Relaxed structures from a DFT study of the gas-phase protolysis Si(CH3)3(N(CH3)2) + CH3SH → Si(CH3)2(N(CH3)2)(SCH3) + CH4

They can include metastable forms and fragments. Learned potentials proposed many of the starting structures.

A free molecule (5 C, 15 H, 1 N, 1 S and 1 Si atoms, singlet), relaxed in ωB97X-D3(BJ):
23
pbc="F F F"
C -0.802 2.347 0.947
H -1.572 2.427 0.167
H -0.79 3.282 1.522
H -1.054 1.519 1.623
S 0.846 2.114 0.23
Si 0.543 0.183 -0.65
C 2.243 -0.317 -1.231
H 2.19 -1.257 -1.802
H 2.934 -0.465 -0.388
H 2.671 0.461 -1.884
C -0.64 0.31 -2.087
H -0.835 -0.675 -2.541
H -0.191 0.959 -2.855
H -1.605 0.756 -1.8
N -0.091 -0.917 0.51
C -1.457 -1.393 0.546
H -1.962 -1.212 -0.412
H -2.05 -0.898 1.342
H -1.491 -2.481 0.741
C 0.628 -1.14 1.75
H 0.686 -2.218 1.989
H 0.144 -0.631 2.606
H 1.655 -0.753 1.678
